{"compound": "InGa₃TeSe₃", "space_group": "R3m, No. 160", "method": "HSE", "calculated band gap [eV]": 1.45}
{"compound": "Ca₂BrF₂", "space_group": "P4/nmm, No. 129", "method": "HSE06+D3", "calculated band gap [eV]": 0.00}
{"compound": "LiCa₂Zn₂P₃", "space_group": "P6₃/mmc, No. 194", "method": "HSE", "calculated band gap [eV]": 1.63}
{"compound": "CsNaLi3Cl5", "space_group": "Pmc21", "method": "HSE", "calculated band gap [eV]": 6.49}
{"compound": "KMn₂SbSe", "space_group": "I4mm, No. 107", "method": "HSE", "calculated band gap [eV]": 1.25}
{"compound": "barium samarium tantalate", "space_group": "C2/m, No. 12", "method": "DD-r2SCANH", "remark": "4f levels left out", "calculated band gap [eV]": 6.01}
{"compound": "CdInCl₃", "space_group": "R3m, No. 160", "method": "DD-r2SCANH with spin-orbit coupling", "calculated band gap [eV]": 3.66}
{"compound": "Sc₃Hg₃CN", "space_group": "P3m1, No. 156", "method": "r2SCAN+rVV10", "calculated band gap [eV]": 0.00}